| crystal | symmetry | case | method | remark | result | observed |
|---|---|---|---|---|---|---|
| Ca1 Rh2 Y1 Zn1 | #44 | at 600 K | r2SCAN | - | median phonon mean free path for heat conduction 9.0 nm; median group velocity of heat-carrying phonons 2.1 km s⁻¹; median relaxation time of heat-carrying phonons 3.7 ps | - |
| MgMn(CO3)2 | R-3 | at 600 K | r2SCAN+U | - | a-axis phonon thermal conductivity κ_ph 4.5 W/(m K); lattice thermal conductivity along the b axis 4.5 W/(m K); lattice thermal conductivity along [001] 3.7 W/(m K) | - |
| B2 Ge1 O8 Tb2 | #60 | at 600 K | r2SCAN | - | size of cubic forces relative to harmonic forces in per cent for classical thermal motion 17; percent 4-phonon contribution to τ⁻¹ of heat-carrying phonons 8; percentage contribution of tunneling to thermal conductivity 20 | - |
| Se4 Sn3 Sr1 | #6 | electron carriers | HSE06+SOC | - | Seebeck coefficient at 600 K and a carrier concentration of 1e+18 cm⁻³ -545 μV K⁻¹; Seebeck coefficient at 600 K and a carrier concentration of 1e+19 cm⁻³ -351 μV K⁻¹; Seebeck coefficient at 600 K and a carrier concentration of 1e+20 cm⁻³ -172 μV K⁻¹; Seebeck coefficient at 600 K and a carrier concentration of 1e+21 cm⁻³ -58 μV K⁻¹ | - |
| Ba2 Bi2 Sr1 | #36 | - | r2SCAN+SOC | The undoped crystal's own electrons and holes change the coefficient by 10 μV/K or more up to 10¹⁹ per cm³ at 900 K, and the second set's often at heavier doping and lower temperature too. Those values hang on the gap, and on giving electrons and holes the same relaxation time. r2SCAN usually makes a gap too narrow. HSE06 gives these bands a gap of 0.88 eV | S (undoped, 600 K) -292 μV K⁻¹; S (undoped, 900 K) -272 μV K⁻¹ | - |
| α-Fe₂O₃ | #167 | O 1s core electrons, reference: IrO2, in space group 136 | r2SCAN | - | binding energy relative to the valence band maximum 528.51 eV; core-level shift -1.49 eV; initial-state term of the binding energy shift ΔE_B -2.11 eV; final-state contribution to the core-level shift 0.62 eV | - |
| Cu4ZrS4 | I-42m | - | r2SCAN | without LO-TO splitting | highest optical phonon frequency at Γ 426 cm^-1 | - |
| Mg1 Mn1 S4 V1 | #44 | at 300 K | r2SCAN | - | wavenumber below which vibrational modes carry 50% of the heat current 51 cm^-1; wavenumber below which vibrational modes carry 90% of the heat current 134 cm^-1 | - |
| BaV6O11 | Cmcm | - | r2SCAN+U | - | one-dimensional r.m.s. amplitude of vibration of barium atoms at 298 K 0.072 Å; one-dimensional r.m.s. amplitude of vibration of vanadium atoms at 298 K 0.066 Å; one-dimensional r.m.s. amplitude of vibration of oxygen atoms at 298 K 0.075 Å | - |
| As1 Au1 Sr2 | #225 | - | HSE06+SOC | - | undoped Seebeck coefficient at 600 K in the density-of-states scattering model 126 μV K⁻¹; undoped Seebeck coefficient at 900 K in the density-of-states scattering model 87 μV K⁻¹ | - |
| hexagonal CePO₄ | - | at 300 K | r2SCAN+U | - | frequency at 50% cumulative lattice thermal conductivity for 100 nm grains 64 cm^-1; frequency at 90% cumulative lattice thermal conductivity for 100 nm grains 187 cm^-1 | - |
| Ge1 Lu2 O5 | #14 | - | r2SCAN | - | static dielectric constant κ 11.9 | - |
| Ba1 Co1 O5 Sr2 | #140 | at 300 K | r2SCAN+U | - | wavenumber below which vibrational modes carry 50% of the heat current 57 cm^-1; wavenumber below which vibrational modes carry 90% of the heat current 244 cm^-1 | - |
| KLaSi(CN2)4 | P21212 | - | r2SCAN | - | vibrational contribution to the free energy at 50 K 110 meV atom⁻¹; vibrational contribution to the free energy at 100 K 108 meV atom⁻¹; vibrational contribution to the free energy at 200 K 97 meV atom⁻¹; vibrational contribution to the free energy at 298 K 80 meV atom⁻¹; vibrational contribution to the free energy at 600 K -2 meV atom⁻¹; vibrational contribution to the free energy at 1000 K -161 meV atom⁻¹ | - |
| pyrargyrite Ag₃SbS₃ | - | - | HSE06 | - | clamped-ion dielectric permittivity ε(∞) 7.70; refractive index 2.77; birefringence Δn 0.154; below-gap reflectance 0.221; electronic dipole polarizability 25.3 Å³ per formula unit | refractive index 3.1 (pyrargyrite, at 589 nm), size of the birefringence 0.2 (pyrargyrite, single crystal, at 589 nm) |
| β-BaV₂(P₂O₇)₂ | - | at 600 K | r2SCAN+U | - | lattice contribution to the thermal conductivity along a within one grain of size 100 nm 1.8 W/(m K); κ_L along b in a single 100 nm grain 1.7 W/(m K); lattice thermal conductivity along the c axis within a single 100 nm grain 1.7 W/(m K) | - |
| Ag2 S2 Se1 Sn1 | #36 | - | r2SCAN+rVV10 | - | vibrational contribution to the free energy at 50 K 25 meV atom⁻¹; vibrational contribution to the free energy at 100 K 17 meV atom⁻¹; vibrational contribution to the free energy at 200 K -11 meV atom⁻¹; vibrational contribution to the free energy at 298 K -50 meV atom⁻¹; vibrational contribution to the free energy at 600 K -213 meV atom⁻¹; vibrational contribution to the free energy at 1000 K -488 meV atom⁻¹ | - |
| Heusler ScCu₂Ga | #225 | - | r2SCAN | - | maximum phonon energy 34 meV | - |
| Ag1 C2 O6 Y1 | #15 | - | r2SCAN | without LO-TO splitting | highest optical phonon frequency at Γ 1561 cm^-1 | - |
| YIrAl5 | P4/mmm | - | r2SCAN | - | electron–phonon mass-enhancement parameter λ 0.25; relative contribution of the three lowest phonon branches to λ 26 %; superconducting critical temperature T_c 0.00 K; anisotropic superconducting transition temperature 0.00 K; phonon-enhanced Sommerfeld coefficient 4.8 mJ/(K² mol of formula units); density of states at the Fermi level for both spins 0.23 per eV per atom | - |
| Cu1 Hf1 S3 Tl1 | #63 | - | r2SCAN | - | one-dimensional r.m.s. amplitude of vibration of thallium atoms at 298 K 0.181 Å; one-dimensional r.m.s. amplitude of vibration of copper atoms at 298 K 0.117 Å; one-dimensional r.m.s. amplitude of vibration of hafnium atoms at 298 K 0.090 Å; one-dimensional r.m.s. amplitude of vibration of sulfur atoms at 298 K 0.092 Å | - |
| Pb5I2F8 | R3m | electrons | HSE06+SOC | - | Seebeck coefficient at 600 K and a carrier concentration of 1e+18 cm⁻³ -678 μV K⁻¹; Seebeck coefficient at 600 K and a carrier concentration of 1e+19 cm⁻³ -479 μV K⁻¹; Seebeck coefficient at 600 K and a carrier concentration of 1e+20 cm⁻³ -280 μV K⁻¹; Seebeck coefficient at 600 K and a carrier concentration of 1e+21 cm⁻³ -80 μV K⁻¹ | - |
| C2 Ni1 Y1 | #38 | - | r2SCAN | - | atomic volume 12.1 Å3/atom | - |
| Ag2 F6 La1 | #12 | - | r2SCAN | has imaginary modes | largest imaginary phonon frequency -33 cm^-1 | - |